Calculated properties

Calculations on a C atom (in C6H6N; bonded to N and 2 C, and to W of the surface) of the adsorbed product of the step aniline → NHPh* + H* (aniline dissociates at a bond to H) on bare W(110) (coverage 0.88 per nm²) with RPBE ΔSCF on r2SCAN+rVV10 geometries (remark: its lab check passed, but had no case like this; the product may have lower forms) yield a C 1s binding energy (referenced to the Fermi level, calibrated to one measured line) of 285.34 eV.

Calculations on the reaction Ru(tmm)(CO)3 → Ru(tmm)(CO)2* + CO* (Ru(tmm)(CO)3 = tricarbonyl(trimethylenemethane)ruthenium) at a full inhibitor layer of 3-hexyne (bound by hexyne → C6H9* + ½ H2; 3.2 per nm²), less one molecule per cell, on bare Ru(0001) slab (A = 1.57 nm² per cell) with r2SCAN+rVV10 (remark: not checked against measurements; the inhibitors move aside, over an unknown barrier) yield an energy change of reaction from isolated reactants to adsorbed products of -2.25 eV.

With transition-state theory on rev-vdW-DF2//r2SCAN+rVV10, we obtain for RuO4 adsorbed on a full inhibitor layer of HCOOH (bound by HCOOH → CHO2* + ½ H2; 5.6 per nm²), less one molecule per cell, on clean (100) surface of TiN (A = 1.78 nm² per cell) (remark: not checked against measurements; with estimated vibrations) an activation energy of non-dissociative desorption at 250 °C (Arrhenius) of 3.76 eV, a log10 of the rate coefficient for molecular desorption in s⁻¹ at 150 °C of -27.0, a log10 of the rate coefficient for molecular desorption in s⁻¹ at 250 °C of -18.4 and a log10 of the rate coefficient for molecular desorption in s⁻¹ at 350 °C of -12.6.

With r2SCAN with HSE06 band edges, we obtain for As_O in m-hafnium(IV) oxide (Wyckoff position 4e, coordinated by 3 Hf and 1 O at an average distance of 2.19 Å) (remark: a charge may not be stable; the host's gap may be too narrow; this method missed its lab check) a (3+/2+) CTL above the VBM of 2.48 eV, a (3+/2+) CTL below the CBM of 3.20 eV, a (2+/+) CTL above the VBM of 2.67 eV and a (2+/+) CTL below the CBM of 3.01 eV.

With r2SCAN+rVV10, we obtain for acetylacetone (enol) adsorbed on GaN(0001), with OH on three in four of the top Ga atoms and H2O on the rest (molecularly adsorbed at 0.95 per nm²) (remark: not checked against measurements; the slab has an unscreened polarization field; the surface is metastable, as it has a lower form) an adsorption energy (negative if bound) of -0.72 eV.

With HSE06 on r2SCAN geometries, we obtain for an O atom (bonded to 3 In; 2.90 Å from the defect) at an O vacancy (charge +2; the missing O was bonded to 3 In and 1 Ga; nearest metals Ga at 2.1 Å, In at 2.3 Å, In at 2.6 Å, In at 2.6 Å and Ga at 3.3 Å) in amorphous InGaZnO4 of low density (5.53 g/cm³) (remark: such values missed their lab check; a learned potential made the glass; includes a lasting rearrangement of the glass) a C_Q (e²qQ/h) of ¹⁷O of 4.13 MHz.

Calculations on the aqueous cleavage of the Ti-N bond of Ti(OOH)(OH)2-NHTi(OH)3 (a cluster model of titanium nitride in peroxide) by HF2⁻ (3 additional explicit waters, etchant concentration 1 mol/L, via initial coordination of the entering group to the metal) with ωB97M-V/C-PCM//B3LYP-D4 (remark: this method missed its lab check; includes the metal's uptake of water; the metal may hold too few waters; forms with a further bridge, which can be much lower, were left out) yield a Gibbs energy ΔG of the post-reactive complex relative to the reactants at infinite separation (25 °C) of -89.3 kJ/mol.

Calculations on an In atom (with a share of the trapped electrons; neighbours O at 2.10, 2.13 and 2.59 Å; nearest metal In at 2.88 Å; 2.77 Å from the defect) at interstitial H (charge -1; as a hydroxyl; nearest metals Ga at 2.6 Å, In at 2.7 Å, In at 2.8 Å, In at 2.9 Å and Zn at 2.9 Å) in a-InGaZnO (In:Ga:Zn = 1:4:1) with LAK ΔSCF on r2SCAN geometries (remark: not checked against measurements; a learned potential made the glass; metals trap two of the electrons, and in HSE06 such forms are almost never as stable as charge +1; includes a lasting rearrangement of the glass; without the cell's charged background, about 0.2 eV higher per unit of positive charge) yield an In 3d core-level shift (CLS) from the mean In binding energy in the pristine film of -0.29 eV.

With r2SCAN ΔSCF on r2SCAN+rVV10 geometries, we obtain for an N atom (in C6H20AlN3; bonded to H, 2 C and Al; donating an H bond to O) of reacted Al(NMe2)3 (turned into C6H20AlN3 (with H2 from the slab, on O)) on amorphous SiO2 with 4.1 OH per nm² (coverage 0.69 per nm²) (remark: not checked against measurements; one small patch, and a learned potential made the glass; the surface is metastable, as it has a lower form; other products may be lower) an Eb(N 1s) − Eb(1s of N bonded to 2 C and Al in gaseous Al(NMe2)3) of 2.62 eV, an initial-state part of the N 1s shift (relative to N bonded to 2 C and Al in gaseous Al(NMe2)3) of 2.92 eV and a final-state (screening) part of the N 1s shift (relative to N bonded to 2 C and Al in gaseous Al(NMe2)3) of -0.30 eV.

Calculations on a Ga atom (bonded to 4 O; 3.85 Å from the defect) at an O vacancy (charge +2; the missing O was bonded to 1 Ga and 3 Zn; nearest metals Zn at 2.2 Å, Ga at 2.5 Å, Zn at 2.6 Å, Zn at 2.7 Å and Zn at 3.4 Å) in amorphous In-Ga-Zn oxide (In:Ga:Zn = 1:3:6) with r2SCAN (remark: such values missed their lab check; a learned potential made the glass) yield a ⁷¹Ga quadrupolar coupling constant C_Q of 11.3 MHz and an asymmetry parameter η of the electric field gradient tensor of 0.14.

With r2SCAN+rVV10//rev-vdW-DF2, we obtain for Al(CH3)Cp adsorbed on Al-terminated RuAl(100) (remark: the same calculation in rev-vdW-DF2 missed its lab check) a formation energy referenced to solid Al and gas-phase CH4 and H2 of 6.27 eV.

Calculations on W(C6H6)(a) → W(a) + C6H6(a) on the (112) face of tetragonal WSi2 terminated by Si with harmonic transition-state theory on rev-vdW-DF2 (remark: this method missed its lab check on barriers; only an estimate, as no saddle converged) yield a log₁₀ of the forward rate constant kf (s⁻¹) at 200 °C of -10.6, a log₁₀ of the forward rate constant kf (s⁻¹) at 300 °C of -6.2, a log₁₀ of the forward rate constant kf (s⁻¹) at 400 °C of -3.1 and a log₁₀(k_−1/s⁻¹), reverse step, per site with θ = 1 for each reacting adsorbate, T = 300 °C of 9.5.

With r2SCAN, we obtain for the [111] asymmetric tilt GB, 25.9°, (-9 16 -7)/(-1 1 0), in fcc Rh an interface excess volume per area of 0.33 angstrom and a min. Rh-Rh interatomic distance, d_min of 2.38 angstrom.

With PBE0-D3(BJ)//ωB97X-D3(BJ), we obtain for the gas-phase dissociative electron attachment e⁻ + SnMeCl → SnCl⁻ + CH3 (remark: not checked against measurements) an Eth (thermochemical, 0 K) of 0.94 eV.

Calculations on one HF molecule on free-standing monolayer 1H-MoS2 with one S vacancy in the upper face (in its physisorption well on the upper side) with r2SCAN+rVV10 yield a maximal single-atom displacement in the host sheet of 0.01 angstrom and a total m_spin of 0.00 μB.

With HSE06 on r2SCAN+rVV10 geometries, we obtain for substoichiometric antipolar Pbca Hf0.5Zr0.5O2 missing 1.56% of its oxygen atoms, with the vacancies uncompensated (in-plane cell vectors of the polar phase's (001) plane scaled by -2% biaxial strain, own orientation of lowest energy, one special quasi-random Hf16Zr16O63 cell) (remark: not checked against measurements) a calculated bandgap (counting any defect levels) of 2.41 eV.

With r2SCAN on HSE06 geometries, we obtain for the (Zn_Si–Sn_Si) defect complex in diamond cubic elemental silicon (charge -1, spin 1/2, about C3v symmetry, nucleus: Si with 3 Si at 2.34 to 2.35 Å and 1 Sn at 2.53 Å, 2.53 Å from the atom with the most spin, mean of 3 alike) a local spin population from Voronoi analysis of 0.033 electrons.

With HSE06 on r2SCAN geometries, we obtain for As-doped 4H-SiC (P6₃mc, 1.3×10²¹ cm⁻³, 2.78% of C sites substituted) (neutral dopant in a periodic supercell, hexagonal site with 4 Si neighbors, undoped r2SCAN lattice parameters, 3m site symmetry, without SOC) (remark: not checked against measurements; another form is close in energy, and other methods may prefer it) a Fermi level position above the CBM (pristine host, same electron density, compensating jellium) of 0.384 eV.

Calculations on a slab model of the orthorhombic Pca21 Hf0.5Zr0.5O2 (101) surface (free-standing, 8 cation layers) (polar c axis, layer-by-layer Hf/Zr ordering, 3 adsorbed H2O per face per 37 Å² surface unit cell) with PBEsol on r2SCAN+rVV10 geometries (remark: not checked against measurements) yield a parent bulk phase energy with the monoclinic (P21/c) bulk set to zero of 55.2 meV per cation.

Calculations on the splitting of an adsorbed NHNH molecule into 2 NH adspecies on Hf/N-terminated HfN(100) with harmonic transition-state theory on RPBE//rev-vdW-DF2 (remark: the program warned about an electronic state) yield a log₁₀ of the forward rate constant kf (s⁻¹) at 200 °C of 0.8, a log₁₀ of the forward rate constant kf (s⁻¹) at 300 °C of 3.0, a log₁₀ of the forward rate constant kf (s⁻¹) at 400 °C of 4.5, a log₁₀(k_−1/s⁻¹), reverse step, per site with θ = 1 for each reacting adsorbate, T = 300 °C of -6.0 and a log10 of the reactive sticking coefficient at 300 °C of 0.0.

Calculations on the reaction Si-O + H2 → Si-H + H-O of one molecule with one Si-O bond in 7 at.% F-doped silica glass (SiOF) modeled as Si36F8O68 (at a typical Si–O–Si linkage of 142°, breaking bond 1.62 Å, target Si bonded to 4 O, leaving O to 2 Si) with r2SCAN+rVV10 (remark: the glass is a bond-switching model) yield a calculated gamma-point energy gap of the simulation cell before exposure to the molecule of 6.45 eV, a calculated HOMO–LUMO gap of the reactant-complex cell at Γ of 6.48 eV, a calculated Γ-point band gap of the cell at the transition state of 5.68 eV and a calculated band gap Eg of the simulation cell (Γ point, product) of 6.39 eV.

Calculations on a single H trapped at an O vacancy in amorphous In–Zn–O with an In:Zn cation ratio of 5:1 with DD-PBE0 (remark: a learned potential made the glass; not checked against measurements; only 10 of 21 sites gave a value; in r2SCAN it would probably ionise first at most sites) yield a σ(Ea,min) over sites for a single metal-to-metal H hop, q = +1 of 0.61 eV.

With RPBE on rescaled PBEsol geometries, we obtain for the (2 2 1) facet of cobalt disilicide (unreconstructed fluorite lattice, miscut from (111), terraces capped by a whole Si-Co-Si triple layer, energetically preferred edge in PBEsol with chemical potentials halfway between their limits, 6-coordinate Co as the most undercoordinated atom, bulk stoichiometry preserved) (remark: not checked against measurements) a vacuum work function of 4.85 eV.

With r2SCAN, we obtain for Al:HfO2 in the antipolar Pbca phase, 6.25 cation% Al, with compensating V_O on 1.56% of O sites (in-plane cell vectors of the polar phase's (111) plane scaled by 0% biaxial strain, own orientation of lowest energy, one special quasi-random Hf30Al2O63 cell) (remark: not checked against measurements) a calculated bandgap (counting any defect levels) of 4.31 eV.